Relaxed structures from a DFT study of Si on C's site at the C core of the basal 30° Shockley partial in SiC (P63mc)

They can include metastable forms and reference structures, such as a clean host or a free molecule. Learned potentials proposed many of the starting structures, and made any amorphous part.

The defect in the dipole's cell (C447Si449, charge +1, net moment 1 μB), relaxed in r2SCAN:
896
Lattice="19.1785 -20.1684 -0.681 18.2296 20.1684 0.7312 0 0 12.3107" pbc="T T T"
Si 20.819 -2.199 0.13
C 15.395 -0.328 0.078
Si 12.056 0.4 0.074
C 17.27 -17.957 0.193
Si 20.831 -17.331 0.198
C 20.897 -5.352 0.24
Si 19.106 -4.729 0.226
C 19.052 -2.834 0.154
C 24.432 -2.799 0.184
Si 15.492 -2.221 0.185
Si 26.209 -2.137 0.196
C 15.553 -15.436 0.286
C 20.887 -15.441 0.251
Si 19.111 -14.808 0.261
C 19.141 -12.913 0.291
C 24.496 -12.914 0.317
Si 15.585 -12.292 0.324
Si 20.924 -12.287 0.292
C 15.594 -10.407 0.324
C 20.932 -10.396 0.303
Si 17.37 -9.774 0.301
Si 22.713 -9.758 0.324
C 17.363 -7.88 0.282
C 22.706 -7.859 0.317
Si 15.584 -7.265 0.296
Si 20.918 -7.243 0.283
C 15.562 -5.377 0.267
Si 13.782 -4.765 0.305
Si 24.473 -4.694 0.277
C 13.736 -2.863 0.263
C 13.806 -12.907 0.364
Si 26.287 -12.298 0.363
C 10.257 -10.398 0.426
C 26.287 -10.397 0.386
Si 12.038 -9.784 0.374
C 12.034 -7.901 0.353
Si 10.253 -7.303 0.414
Si 26.284 -7.207 0.393
C 10.247 -5.424 0.418
C 26.28 -5.297 0.359
Si 10.209 -2.527 0.384
Si 28.07 -9.761 0.453
C 28.066 -7.851 0.479
Si 8.45 -4.845 0.507
Si 29.895 -4.696 0.545
C 31.673 -5.348 0.598
C 8.431 -2.985 0.562
C 29.94 -2.8 0.604
C 3.22 -2.845 0.668
Si 4.997 -2.229 0.654
Si 31.753 -2.191 0.691
C 5.091 -0.328 0.749
C 31.88 -0.297 0.838
Si 3.325 0.314 0.776
Si 35.419 0.321 0.839
Si 8.488 0.399 0.781
Si 30.142 0.344 0.911
C 3.427 2.203 0.877
C 8.815 2.205 1.032
C 30.203 2.241 1.026
Si 7.013 2.844 0.957
Si 33.739 2.844 0.962
C 7.076 4.718 1.003
Si 5.289 5.358 0.969
Si 28.48 2.969 1.142
Si 10.7 5.315 1.132
Si 32.017 5.372 1.069
C 10.689 7.223 1.128
C 28.491 4.824 1.163
Si 26.71 5.416 1.24
C 26.708 7.293 1.232
Si 12.475 7.864 1.21
Si 28.488 7.897 1.172
C 12.465 9.761 1.218
Si 24.925 10.389 1.227
C 24.926 12.271 1.223
Si 12.472 12.927 1.25
C 24.999 2.251 1.315
C 12.503 4.715 1.271
C 23.182 4.751 1.322
Si 16.081 5.356 1.329
Si 21.406 5.371 1.342
C 16.053 7.25 1.285
C 21.383 7.263 1.31
Si 17.83 7.879 1.305
Si 23.154 7.892 1.285
C 17.818 9.767 1.294
C 23.148 9.772 1.266
Si 14.25 10.395 1.264
Si 19.597 10.398 1.293
C 14.253 12.295 1.284
C 19.603 12.292 1.301
Si 17.827 12.916 1.31
Si 23.157 12.9 1.27
C 17.852 14.806 1.341
C 23.172 14.787 1.302
Si 16.08 15.439 1.34
Si 21.407 15.427 1.339
Si 25.075 0.352 1.436
C 14.347 2.197 1.425
C 19.708 2.216 1.427
Si 12.544 2.836 1.375
Si 17.923 2.839 1.426
Si 23.225 2.863 1.371
C 17.867 4.728 1.358
C 16.132 17.335 1.402
Si 17.92 17.964 1.419
C 23.343 -0.298 1.525
Si 19.811 0.321 1.532
C 18.003 19.859 1.498
C 18.061 -0.321 1.57
Si 14.486 0.303 1.609
C 19.931 -17.959 1.723
Si 18.164 -17.328 1.741
C 16.393 -2.847 1.724
C 21.73 -2.822 1.692
Si 18.153 -2.211 1.681
Si 23.502 -2.181 1.687
C 12.69 -0.349 1.705
C 18.215 -15.439 1.795
Si 16.445 -14.807 1.824
Si 21.786 -14.809 1.801
C 21.816 -12.912 1.83
Si 18.251 -12.29 1.835
C 18.26 -10.402 1.839
Si 20.038 -9.767 1.838
C 14.698 -7.888 1.844
C 20.031 -7.871 1.824
Si 18.249 -7.254 1.814
C 18.226 -5.365 1.777
C 23.582 -5.333 1.819
Si 16.443 -4.742 1.787
Si 21.783 -4.717 1.773
C 27.207 -2.72 1.816
Si 12.83 -2.245 1.796
C 16.471 -12.914 1.854
Si 12.925 -12.281 1.913
Si 23.602 -12.285 1.854
C 12.929 -10.403 1.905
C 23.609 -10.391 1.871
Si 14.705 -9.778 1.865
Si 25.392 -9.754 1.916
C 25.387 -7.844 1.921
Si 12.918 -7.282 1.88
Si 23.597 -7.227 1.861
C 12.902 -5.396 1.863
Si 27.191 -4.652 1.904
Si 9.364 -9.786 1.974
C 9.36 -7.91 1.96
Si 7.583 -7.301 2.029
Si 28.965 -7.219 2.036
Si 11.124 -4.803 1.956
C 11.081 -2.883 1.972
C 7.585 -5.431 2.06
C 28.975 -5.315 2.052
Si 5.829 -4.764 2.112
Si 7.638 -2.281 2.132
Si 29.052 -2.159 2.145
Si 32.581 -4.72 2.161
C 5.861 -2.864 2.174
C 32.632 -2.824 2.229
Si 2.344 -2.21 2.219
Si 34.43 -2.2 2.268
C 7.751 -0.37 2.266
C 2.423 -0.314 2.294
Si 0.665 0.319 2.317
Si 5.969 0.299 2.314
Si 27.636 0.548 2.347
C 34.521 -0.306 2.367
Si 32.761 0.329 2.403
Si 4.328 2.832 2.439
C 29.275 -0.293 2.455
C 6.111 2.186 2.457
C 32.845 2.219 2.497
C 4.389 4.721 2.492
Si 31.092 2.859 2.566
C 9.792 4.668 2.639
C 31.126 4.748 2.614
Si 7.997 5.329 2.57
C 8.007 7.233 2.589
C 27.62 2.367 2.705
Si 9.781 2.766 2.653
Si 29.37 5.414 2.694
C 29.377 7.291 2.703
Si 9.793 7.861 2.658
C 9.787 9.762 2.682
Si 11.57 10.4 2.748
Si 25.853 2.915 2.824
C 25.828 4.788 2.798
Si 13.403 5.35 2.81
Si 24.055 5.394 2.845
C 13.378 7.245 2.766
C 24.043 7.278 2.821
Si 15.158 7.875 2.813
Si 20.494 7.883 2.846
Si 25.817 7.896 2.777
C 15.145 9.765 2.809
C 20.485 9.769 2.83
C 25.814 9.771 2.759
Si 16.927 10.398 2.83
Si 22.261 10.398 2.81
C 11.569 12.305 2.774
C 16.932 12.293 2.844
C 22.266 12.287 2.812
Si 15.153 12.918 2.832
Si 20.494 12.912 2.84
C 11.605 2.15 2.894
C 22.358 2.229 2.929
C 15.194 4.72 2.87
C 20.528 4.735 2.893
Si 18.748 5.362 2.89
C 18.721 7.256 2.851
C 15.178 14.81 2.864
C 20.515 14.801 2.872
Si 18.747 15.435 2.89
C 18.794 17.33 2.948
C 26.055 -0.248 2.989
Si 22.449 0.335 3.044
C 17.042 2.208 2.975
Si 15.249 2.832 2.953
Si 20.58 2.848 2.951
C 15.417 -0.335 3.132
C 20.702 -0.312 3.089
Si 17.163 0.312 3.088
C 19.051 -2.834 3.234
Si 20.817 -2.199 3.21
C 17.269 -17.957 3.27
Si 20.828 -17.329 3.276
C 20.885 -15.44 3.33
Si 19.11 -14.807 3.339
C 15.565 -5.379 3.342
C 20.896 -5.353 3.319
Si 19.106 -4.73 3.304
C 13.745 -2.869 3.321
C 24.449 -2.787 3.26
Si 15.498 -2.226 3.252
Si 26.237 -2.117 3.28
Si 11.793 0.265 3.289
C 15.553 -15.435 3.363
C 13.807 -12.907 3.441
C 19.14 -12.913 3.369
C 24.498 -12.918 3.394
Si 15.585 -12.291 3.401
Si 20.923 -12.287 3.371
Si 26.287 -12.299 3.442
C 15.594 -10.407 3.399
C 20.932 -10.396 3.381
Si 17.37 -9.774 3.378
Si 22.713 -9.759 3.403
C 12.033 -7.901 3.431
C 17.363 -7.881 3.359
C 22.705 -7.86 3.396
Si 15.585 -7.266 3.373
Si 20.918 -7.243 3.361
C 26.283 -5.297 3.435
Si 13.787 -4.765 3.379
Si 24.479 -4.688 3.355
C 10.257 -10.397 3.504
C 26.287 -10.398 3.465
Si 12.037 -9.784 3.45
Si 28.07 -9.761 3.531
Si 10.25 -7.306 3.486
Si 26.285 -7.207 3.47
C 10.243 -5.435 3.495
C 28.067 -7.851 3.556
Si 8.472 -4.808 3.587
Si 29.893 -4.697 3.627
C 8.469 -2.925 3.649
Si 10.225 -2.33 3.596
C 31.672 -5.348 3.677
C 3.212 -2.847 3.743
C 29.936 -2.802 3.695
Si 4.984 -2.226 3.73
Si 31.748 -2.186 3.776
C 5.055 -0.327 3.814
Si 3.308 0.316 3.846
C 31.861 -0.293 3.934
Si 8.584 0.271 3.876
Si 35.42 0.322 3.917
Si 30.102 0.352 4.006
C 3.42 2.205 3.956
Si 7.028 2.814 4.037
Si 33.738 2.845 4.039
Si 5.295 5.351 4.048
C 10.213 -0.51 4.143
C 8.808 2.145 4.101
C 30.205 2.239 4.11
C 7.08 4.702 4.082
Si 32.018 5.372 4.147
Si 28.475 2.925 4.229
C 28.486 4.8 4.245
Si 10.704 5.314 4.207
C 10.692 7.223 4.206
C 12.506 4.697 4.333
Si 26.713 5.41 4.319
C 26.709 7.29 4.309
Si 12.475 7.865 4.288
Si 28.487 7.899 4.25
C 12.465 9.761 4.297
C 23.147 9.771 4.344
Si 14.25 10.396 4.341
Si 24.924 10.388 4.307
C 24.923 12.268 4.305
Si 12.472 12.927 4.328
Si 23.155 12.9 4.348
C 24.999 2.26 4.389
Si 12.543 2.807 4.428
Si 23.226 2.864 4.446
C 17.867 4.727 4.436
C 23.182 4.752 4.399
Si 16.082 5.355 4.407
Si 21.406 5.372 4.419
C 16.054 7.25 4.363
C 21.383 7.263 4.387
Si 17.83 7.878 4.383
Si 23.153 7.892 4.362
C 17.818 9.767 4.371
Si 19.597 10.398 4.371
C 14.253 12.295 4.361
C 19.603 12.292 4.379
Si 17.827 12.916 4.388
C 17.852 14.805 4.419
C 23.168 14.786 4.378
Si 16.08 15.439 4.418
Si 21.404 15.427 4.416
Si 25.114 0.369 4.497
C 14.36 2.194 4.492
C 19.707 2.215 4.505
Si 17.922 2.838 4.504
C 16.132 17.334 4.479
Si 17.919 17.964 4.497
C 23.364 -0.289 4.585
Si 19.805 0.32 4.612
C 18.002 19.859 4.575
C 12.848 -0.367 4.734
C 18.05 -0.32 4.651
Si 14.543 0.299 4.656
C 19.929 -17.959 4.802
Si 18.163 -17.328 4.819
Si 21.785 -4.716 4.85
C 16.388 -2.845 4.803
C 21.735 -2.82 4.767
Si 18.149 -2.21 4.759
Si 23.507 -2.174 4.76
C 18.214 -15.439 4.873
Si 16.445 -14.806 4.903
Si 21.785 -14.807 4.879
C 16.471 -12.913 4.932
C 21.816 -12.911 4.908
Si 18.25 -12.29 4.913
Si 23.604 -12.289 4.932
C 18.26 -10.402 4.917
C 23.609 -10.393 4.949
Si 14.708 -9.782 4.943
Si 20.038 -9.767 4.916
C 14.706 -7.897 4.921
C 20.03 -7.871 4.902
Si 18.248 -7.254 4.892
Si 23.598 -7.227 4.937
C 12.928 -5.425 4.938
C 18.224 -5.365 4.855
C 23.583 -5.333 4.893
Si 16.441 -4.741 4.866
C 27.198 -2.73 4.897
Si 12.876 -2.266 4.869
Si 12.925 -12.28 4.99
C 12.93 -10.402 4.982
Si 25.393 -9.754 4.994
C 9.361 -7.904 5.039
C 25.388 -7.844 4.999
Si 12.931 -7.295 4.957
Si 11.155 -4.849 5.013
Si 27.188 -4.655 4.982
C 11.167 -3.016 5.01
Si 9.364 -9.783 5.052
Si 7.585 -7.289 5.102
Si 28.965 -7.221 5.114
C 7.586 -5.412 5.127
C 28.973 -5.319 5.131
Si 5.824 -4.763 5.186
Si 32.583 -4.721 5.238
C 5.838 -2.872 5.247
Si 7.595 -2.257 5.204
Si 29.023 -2.147 5.224
C 32.637 -2.827 5.305
Si 2.344 -2.21 5.298
Si 34.433 -2.2 5.345
C 7.604 -0.36 5.308
C 2.422 -0.313 5.377
C 34.529 -0.306 5.443
Si 0.664 0.319 5.398
Si 5.916 0.305 5.38
C 29.163 -0.263 5.516
Si 32.774 0.331 5.472
C 6.096 2.19 5.534
Si 4.326 2.837 5.517
C 32.849 2.22 5.574
Si 31.096 2.861 5.641
C 4.386 4.724 5.57
Si 8.003 5.319 5.643
Si 9.803 2.748 5.699
C 9.798 4.659 5.709
C 31.127 4.749 5.691
C 8.008 7.227 5.666
Si 9.793 7.859 5.735
C 27.592 2.371 5.778
Si 29.372 5.416 5.763
C 13.376 7.237 5.841
C 29.378 7.292 5.777
C 9.787 9.761 5.76
C 25.815 9.771 5.837
Si 11.569 10.4 5.826
C 10.245 -0.519 5.902
Si 25.838 2.926 5.899
C 15.193 4.717 5.948
C 25.822 4.795 5.877
Si 13.399 5.337 5.882
Si 24.052 5.397 5.922
C 18.722 7.256 5.928
C 24.041 7.28 5.899
Si 15.157 7.872 5.89
Si 20.495 7.883 5.924
Si 25.818 7.896 5.854
C 15.144 9.763 5.886
C 20.485 9.769 5.908
Si 16.926 10.396 5.908
Si 22.261 10.398 5.888
C 11.569 12.305 5.852
C 16.932 12.293 5.922
C 22.265 12.288 5.89
Si 15.153 12.918 5.91
Si 20.493 12.912 5.919
C 15.179 14.809 5.942
C 25.948 -0.285 6.046
C 11.641 2.157 5.955
C 22.362 2.229 6.006
Si 15.244 2.828 6.027
Si 20.582 2.847 6.028
C 20.53 4.735 5.97
Si 18.75 5.362 5.967
C 20.514 14.8 5.95
Si 18.746 15.436 5.968
C 18.793 17.331 6.027
Si 22.461 0.335 6.113
Si 27.59 0.552 6.142
C 17.04 2.207 6.054
C 15.408 -0.331 6.228
C 20.711 -0.312 6.163
Si 11.876 0.266 6.185
Si 17.156 0.312 6.178
C 17.269 -17.957 6.35
C 19.054 -2.834 6.31
C 24.432 -2.799 6.339
Si 15.499 -2.222 6.338
Si 20.82 -2.199 6.286
Si 20.829 -17.329 6.354
C 15.552 -15.436 6.442
C 20.885 -15.44 6.407
Si 19.111 -14.807 6.417
C 19.141 -12.913 6.447
Si 20.924 -12.287 6.448
C 17.363 -7.881 6.438
Si 20.919 -7.243 6.438
C 15.566 -5.379 6.421
C 20.898 -5.353 6.396
Si 19.107 -4.73 6.381
Si 24.473 -4.694 6.433
C 13.75 -2.869 6.415
Si 26.209 -2.137 6.352
C 13.806 -12.907 6.519
C 24.501 -12.924 6.472
Si 15.585 -12.291 6.48
C 15.593 -10.407 6.479
C 20.932 -10.397 6.458
C 26.287 -10.399 6.542
Si 12.037 -9.783 6.529
Si 17.37 -9.774 6.457
Si 22.713 -9.76 6.48
C 12.033 -7.9 6.508
C 22.706 -7.859 6.473
Si 15.585 -7.266 6.451
Si 26.284 -7.208 6.548
C 26.28 -5.297 6.514
Si 13.787 -4.764 6.458
Si 10.252 -2.331 6.48
C 10.257 -10.398 6.581
Si 28.07 -9.762 6.609
C 28.066 -7.852 6.634
Si 10.251 -7.3 6.567
C 10.247 -5.428 6.567
Si 8.478 -4.795 6.65
Si 29.895 -4.696 6.7
C 8.485 -2.912 6.691
Si 8.659 0.246 6.747
C 31.673 -5.348 6.754
C 3.213 -2.847 6.824
C 29.94 -2.8 6.76
Si 4.986 -2.225 6.808
Si 31.753 -2.191 6.847
C 5.05 -0.328 6.904
Si 3.309 0.315 6.934
C 31.881 -0.297 6.993
Si 35.419 0.321 6.997
C 3.42 2.205 7.034
Si 30.143 0.343 7.066
Si 7.048 2.792 7.1
Si 33.738 2.845 7.118
Si 5.301 5.343 7.123
C 8.85 2.113 7.154
C 30.203 2.241 7.181
C 7.091 4.688 7.156
Si 32.017 5.372 7.225
Si 7.111 7.867 7.199
Si 28.48 2.969 7.297
C 28.491 4.824 7.318
Si 10.703 5.308 7.281
C 10.691 7.219 7.283
Si 28.488 7.897 7.327
C 12.503 4.694 7.413
Si 26.711 5.416 7.396
C 16.054 7.249 7.44
C 26.709 7.292 7.387
Si 12.475 7.863 7.363
Si 23.154 7.892 7.44
C 12.465 9.76 7.373
C 17.818 9.767 7.449
C 23.148 9.772 7.422
Si 14.249 10.395 7.419
Si 19.596 10.398 7.449
Si 24.925 10.391 7.383
C 14.253 12.294 7.439
C 24.925 12.274 7.378
Si 12.472 12.927 7.405
Si 23.155 12.902 7.426
C 24.999 2.251 7.47
Si 12.538 2.8 7.501
Si 23.225 2.863 7.526
C 17.868 4.727 7.513
C 23.182 4.751 7.477
Si 16.082 5.355 7.483
Si 21.406 5.371 7.498
C 21.384 7.263 7.465
Si 17.83 7.878 7.46
C 19.602 12.292 7.457
Si 17.826 12.916 7.466
C 17.851 14.805 7.497
C 23.17 14.787 7.457
Si 16.079 15.439 7.496
Si 21.405 15.427 7.494
Si 25.075 0.352 7.592
C 14.349 2.193 7.572
C 19.709 2.216 7.582
Si 17.924 2.839 7.579
C 16.131 17.335 7.558
Si 17.919 17.964 7.576
C 18.063 -0.322 7.724
C 23.344 -0.298 7.681
Si 14.474 0.3 7.733
Si 19.812 0.321 7.687
C 18.002 19.859 7.658
C 21.73 -2.822 7.848
Si 18.154 -2.211 7.836
Si 23.502 -2.181 7.843
C 12.698 -0.354 7.808
C 19.931 -17.959 7.88
Si 18.165 -17.329 7.897
C 18.227 -5.365 7.932
Si 16.444 -4.742 7.942
Si 21.783 -4.717 7.929
C 16.395 -2.848 7.88
Si 12.84 -2.244 7.941
C 18.215 -15.44 7.95
Si 16.446 -14.807 7.98
Si 21.789 -14.811 7.955
C 16.472 -12.915 8.01
C 21.818 -12.914 7.985
Si 18.251 -12.29 7.99
Si 23.605 -12.289 8.008
C 18.26 -10.402 7.995
C 23.609 -10.394 8.025
Si 14.704 -9.777 8.02
Si 20.038 -9.767 7.994
C 14.697 -7.887 7.999
C 20.031 -7.871 7.979
Si 12.918 -7.278 8.034
Si 18.249 -7.254 7.97
Si 23.597 -7.228 8.016
C 12.902 -5.392 8.014
C 23.582 -5.333 7.974
C 27.207 -2.72 7.971
Si 12.925 -12.28 8.068
C 12.929 -10.403 8.06
Si 9.363 -9.785 8.128
Si 25.393 -9.755 8.07
C 9.36 -7.908 8.113
C 25.387 -7.845 8.076
Si 11.124 -4.785 8.08
Si 27.191 -4.652 8.059
C 11.088 -2.873 8.066
Si 7.587 -7.287 8.175
Si 28.965 -7.219 8.191
C 7.594 -5.408 8.198
C 28.975 -5.315 8.207
Si 5.833 -4.759 8.26
Si 32.581 -4.72 8.317
C 5.867 -2.863 8.318
Si 7.646 -2.267 8.265
Si 29.052 -2.159 8.3
C 7.759 -0.369 8.317
C 32.632 -2.824 8.385
Si 2.345 -2.21 8.376
Si 34.43 -2.2 8.424
Si 5.993 0.292 8.42
C 2.425 -0.314 8.46
C 34.521 -0.306 8.524
Si 0.666 0.319 8.479
Si 27.636 0.548 8.503
C 29.275 -0.293 8.611
Si 32.761 0.329 8.559
C 6.12 2.178 8.605
Si 4.338 2.827 8.588
C 4.393 4.717 8.646
C 32.845 2.219 8.652
Si 31.092 2.859 8.722
Si 8.002 5.318 8.717
C 8.008 7.226 8.743
Si 9.795 2.743 8.773
C 9.795 4.654 8.785
C 31.126 4.748 8.77
Si 29.37 5.414 8.85
Si 9.793 7.858 8.811
C 9.787 9.76 8.837
C 27.62 2.367 8.86
C 13.377 7.241 8.916
C 29.377 7.291 8.858
Si 25.818 7.896 8.932
C 25.814 9.77 8.913
Si 11.569 10.399 8.903
C 11.569 12.304 8.929
C 11.625 2.156 9.045
Si 25.853 2.915 8.98
C 15.194 4.718 9.022
C 20.528 4.735 9.049
C 25.828 4.788 8.953
Si 13.402 5.344 8.952
Si 18.748 5.362 9.045
Si 24.055 5.394 9
C 18.721 7.256 9.006
C 24.043 7.278 8.976
Si 15.157 7.873 8.967
Si 20.494 7.883 9.002
C 15.145 9.763 8.964
C 20.485 9.769 8.986
Si 16.926 10.397 8.986
Si 22.261 10.398 8.965
C 16.932 12.293 9
C 22.265 12.287 8.967
Si 15.152 12.918 8.988
Si 20.493 12.912 8.996
C 15.178 14.81 9.02
C 20.515 14.801 9.028
Si 18.747 15.435 9.046
C 26.055 -0.248 9.145
C 17.043 2.207 9.128
C 22.357 2.229 9.085
Si 15.249 2.83 9.099
Si 20.58 2.847 9.107
C 18.795 17.33 9.105
C 20.701 -0.312 9.246
Si 17.16 0.312 9.238
Si 22.448 0.335 9.2
C 15.412 -0.335 9.274
C 17.27 -17.957 9.426
Si 20.834 -17.332 9.43
C 19.05 -2.834 9.39
C 24.449 -2.787 9.416
Si 15.496 -2.225 9.405
Si 20.817 -2.199 9.366
Si 26.237 -2.117 9.435
Si 11.827 0.276 9.354
C 15.553 -15.436 9.518
C 20.888 -15.442 9.484
Si 19.112 -14.809 9.494
C 19.141 -12.914 9.524
C 24.499 -12.92 9.55
Si 20.924 -12.288 9.525
C 20.932 -10.397 9.536
Si 17.37 -9.774 9.534
C 17.363 -7.88 9.514
Si 15.585 -7.266 9.528
Si 20.918 -7.243 9.517
C 15.564 -5.378 9.497
C 20.896 -5.353 9.475
Si 13.786 -4.765 9.532
Si 19.106 -4.729 9.46
Si 24.479 -4.688 9.51
C 13.742 -2.867 9.478
C 13.807 -12.907 9.596
Si 15.586 -12.292 9.556
C 15.594 -10.407 9.554
C 26.287 -10.399 9.619
Si 12.038 -9.783 9.605
Si 22.713 -9.76 9.557
C 12.034 -7.9 9.585
C 22.705 -7.86 9.551
Si 10.252 -7.303 9.635
Si 26.285 -7.207 9.625
C 10.246 -5.431 9.633
C 26.283 -5.297 9.59
C 10.257 -10.396 9.659
Si 28.07 -9.761 9.685
C 28.067 -7.851 9.711
Si 8.475 -4.808 9.735
Si 10.239 -2.354 9.667
C 31.672 -5.348 9.832
Si 29.893 -4.698 9.782
C 8.476 -2.924 9.791
C 29.936 -2.802 9.85
C 3.222 -2.844 9.897
Si 5 -2.228 9.878
Si 31.748 -2.186 9.931
C 10.228 -0.506 9.939
Si 8.586 0.283 9.874
C 5.105 -0.328 9.965
Si 3.333 0.313 10.003
C 31.86 -0.293 10.09
Si 35.421 0.321 10.074
C 3.431 2.202 10.109
Si 30.102 0.352 10.161
C 8.82 2.138 10.236
Si 7.037 2.813 10.178
Si 33.739 2.845 10.195
C 7.084 4.699 10.235
Si 5.297 5.349 10.201
C 30.205 2.239 10.265
Si 32.018 5.372 10.302
Si 7.11 7.868 10.275
Si 28.475 2.925 10.384
C 28.486 4.8 10.4
Si 10.703 5.311 10.355
C 10.691 7.22 10.36
Si 12.475 7.862 10.44
Si 28.488 7.9 10.405
C 24.999 2.26 10.545
C 12.509 4.71 10.483
Si 26.713 5.411 10.474
C 16.052 7.249 10.518
C 21.383 7.263 10.543
C 26.71 7.29 10.464
Si 17.829 7.878 10.538
Si 23.154 7.892 10.517
C 12.465 9.759 10.451
C 17.818 9.767 10.527
C 23.148 9.772 10.499
Si 14.25 10.395 10.496
Si 19.596 10.398 10.527
Si 24.925 10.39 10.458
C 14.253 12.294 10.517
C 19.603 12.292 10.534
C 24.926 12.272 10.451
Si 12.472 12.927 10.483
Si 17.827 12.916 10.543
Si 23.156 12.902 10.501
C 23.172 14.788 10.53
C 14.365 2.197 10.645
Si 12.558 2.83 10.568
Si 23.226 2.864 10.601
C 17.865 4.726 10.592
C 23.182 4.752 10.554
Si 16.079 5.354 10.561
Si 21.406 5.372 10.575
C 17.852 14.805 10.575
Si 16.08 15.439 10.574
Si 21.408 15.428 10.569
C 16.133 17.334 10.635
C 23.364 -0.289 10.741
Si 25.114 0.369 10.652
C 19.705 2.215 10.661
Si 17.92 2.838 10.659
Si 17.921 17.964 10.653
C 18.004 19.859 10.734
C 18.044 -0.32 10.806
Si 14.555 0.304 10.8
Si 19.802 0.32 10.767
C 21.734 -2.82 10.923
Si 18.146 -2.21 10.915
Si 23.507 -2.174 10.915
C 12.843 -0.355 10.866
C 19.934 -17.96 10.956
Si 18.166 -17.33 10.974
C 18.216 -15.44 11.028
Si 21.786 -14.809 11.033
Si 18.247 -7.253 11.048
C 18.222 -5.364 11.01
C 23.583 -5.333 11.048
Si 16.438 -4.74 11.021
Si 21.785 -4.716 11.005
C 16.382 -2.842 10.96
Si 12.869 -2.266 11.024
Si 16.446 -14.807 11.058
C 16.471 -12.914 11.087
C 21.817 -12.913 11.063
Si 12.925 -12.28 11.145
Si 18.251 -12.29 11.068
Si 23.603 -12.286 11.085
C 12.93 -10.402 11.137
C 18.26 -10.402 11.072
C 23.609 -10.391 11.103
Si 14.709 -9.783 11.098
Si 20.038 -9.767 11.071
Si 25.393 -9.754 11.148
C 14.708 -7.899 11.077
C 20.029 -7.871 11.057
Si 12.933 -7.299 11.112
Si 23.597 -7.227 11.092
C 12.931 -5.43 11.093
Si 27.188 -4.656 11.137
C 11.162 -3.029 11.135
C 27.198 -2.73 11.052
Si 9.366 -9.782 11.207
C 9.364 -7.901 11.192
C 25.388 -7.844 11.154
Si 11.158 -4.865 11.153
Si 7.584 -7.298 11.252
Si 28.965 -7.221 11.269
C 7.584 -5.426 11.273
C 28.973 -5.319 11.286
Si 5.825 -4.768 11.339
Si 32.582 -4.721 11.393
C 5.848 -2.872 11.4
Si 7.617 -2.294 11.361
Si 29.022 -2.147 11.379
C 7.718 -0.372 11.449
C 32.637 -2.827 11.46
Si 2.352 -2.211 11.452
Si 34.433 -2.2 11.5
C 2.44 -0.314 11.53
Si 5.96 0.309 11.536
C 34.528 -0.306 11.598
Si 0.673 0.318 11.552
Si 32.773 0.331 11.628
C 29.162 -0.263 11.672
C 6.114 2.191 11.689
C 32.849 2.22 11.729
Si 4.33 2.834 11.669
C 4.389 4.722 11.724
Si 10.132 -0.497 11.827
Si 31.096 2.862 11.796
C 31.127 4.749 11.847
Si 7.999 5.326 11.795
C 8.008 7.231 11.821
C 27.591 2.371 11.934
Si 9.799 2.757 11.855
C 9.796 4.662 11.864
Si 29.372 5.417 11.918
C 29.378 7.293 11.932
Si 9.793 7.86 11.889
C 9.787 9.762 11.915
C 25.822 4.795 12.032
Si 13.399 5.343 12.039
C 13.376 7.24 11.997
Si 15.157 7.873 12.046
Si 25.818 7.898 12.009
C 15.144 9.763 12.041
C 25.815 9.773 11.99
Si 11.57 10.399 11.981
Si 22.262 10.398 12.043
C 11.569 12.304 12.007
C 22.267 12.288 12.045
C 11.676 2.23 12.121
Si 25.838 2.926 12.055
C 15.19 4.719 12.104
C 20.529 4.735 12.125
Si 18.748 5.362 12.122
Si 24.052 5.397 12.077
C 18.721 7.256 12.084
C 24.042 7.281 12.054
Si 20.495 7.883 12.079
C 20.486 9.77 12.063
Si 16.926 10.397 12.063
C 16.932 12.293 12.077
Si 15.153 12.918 12.065
Si 20.495 12.913 12.073
C 15.179 14.809 12.097
C 20.518 14.802 12.105
Si 18.749 15.436 12.123
C 25.948 -0.285 12.201
C 17.038 2.208 12.211
C 22.361 2.229 12.162
Si 15.244 2.831 12.185
Si 20.581 2.847 12.184
C 18.799 17.332 12.181
C 20.709 -0.312 12.318
Si 17.152 0.313 12.336
Si 22.46 0.335 12.268
Si 27.59 0.552 12.297
